| Crystal | Space group | Functional | Remark | Electron effective mass m* [m_0] |
|---|---|---|---|---|
| Li2CaI4 | C2/m | rev-vdW-DF2 | - | 0.75 |
| Ca2TiPtO6 | I4/m | GGA-PBEsol | doubtful | 0.43 |
| Ba2Se3S | P1, #1 | GGA-PBEsol | doubtful | 0.08 |
| TaNbBi2O10 | Amm2, #38 | LDA | - | 0.90 |
| Bi4S3OCl4 | P3m1, #156 | r2SCAN+rVV10 | doubtful | 0.71 |
| KTlS2 | P-6m2, #187 | r²SCAN | - | 0.34 |
| Ge5S2Se2Te | R3m, #160 | LDA | doubtful: it relaxed to a cell whose proportions differ from the given one's by over 8% | 0.12 |
| TiPt2O6 | P-31m, #162 | GGA-PBEsol | - | 0.62 |
| PbCdTe2 | P3m1, #156 | mTASK | - | 0.39 |
| Ba3Al3Ge2SbO14 | P321, #150 | GGA-PBEsol | - | 0.43 |
| Sn2SiS3Se3 | P3m1, #156 | r2SCAN+D3(BJ)-ATM | - | 0.49 |
| Li2Sc2Se3Te | C2 | r²SCAN | - | 1.16 |
| RbHgInBr6 | P312, #149 | r2SCAN+D3(BJ)-ATM | - | 0.50 |
| YHS2 | Pmn21 | rVV10 | - | 1.35 |
| Mg4HgSTe4 | R3m | HSE | - | 0.15 |
| CsRbMg2Cl6 | Fm-3m | r²SCAN | - | 0.38 |
| In2GaAl3Sb6 | P-4m2, #115 | r²SCAN | doubtful | 0.13 |
| InAl2GaAs2Sb2 | Pm, #6 | HSE | - | 0.10 |
| Mg2Cd4SeTe5 | P3m1 | LDA | - | 0.09 |
| BaSrCa2Si2 | Pmn2_1, #31 | GGA-PBEsol | doubtful: the gap is so narrow that the bands may be inverted | 0.16 |
| Fe4As3PTe4 | P1, #1 | r²SCAN | doubtful | 2.29 |
| AgNa2YCl6 | R3, #146 | GGA-PBEsol | - | 0.96 |
| InAl2AsPSb | C2 | GGA-PBEsol | - | 0.09 |
| NaLiCuPS4 | I-4, #82 | TASK | - | 1.48 |
| K2SnSeTe | P21/m | BEEF-vdW | - | 0.38 |
| MoWO6 | Pma2, #28 | HISS | doubtful | 0.43 |
| Ga6NP4As | R3, #146 | GGA-PBEsol | - | 0.07 |
| YScIn2N4 | P2/m, #10 | mBEEF | - | 0.24 |
| Rb2K2Sr3CaSb4 | Fmm2, #42 | r²SCAN | - | 0.25 |
| Na2RhO2F | P-3m1, #164 | r2SCAN+D3(BJ) | - | 1.40 |
| RbTaSe2 | P-6m2, #187 | HSE | - | 0.56 |
| SrCaPb2O6 | Pmc21 | SOGGA11 | - | 0.56 |